Simulation summary

| compound | symmetry | case | theory | remark | result |
|---|---|---|---|---|---|
| m-hafnium oxide | - | H_{O} center, O_3c site, defect charge +1, scattering by carriers omitted, directional average | PBEsol (partly with r2SCAN force constants) + T-matrix and Boltzmann transport | the same calculation in r2SCAN missed its lab check on dopants that give free carriers; the defect's scattering is probably a little low; the host's anharmonic force constants fit less well than usual | threshold defect concentration (lowering the lattice thermal conductivity at 300 K by 10%) 1.4e+20 cm⁻³ |
| carbon | Fd3̄m | O_{C} center, +2 charge state, excluding phonon scattering by free carriers | PBEsol (partly with r2SCAN force constants) + T-matrix and Boltzmann transport | the same calculation in r2SCAN missed its lab check on dopants that give free carriers; from a small supercell, whose images affect the defect strongly | threshold defect concentration (lowering the lattice thermal conductivity at 300 K by 10%) 2.6e+18 cm⁻³; threshold defect concentration (lowering the lattice thermal conductivity at 300 K by 50%) 4e+19 cm⁻³ |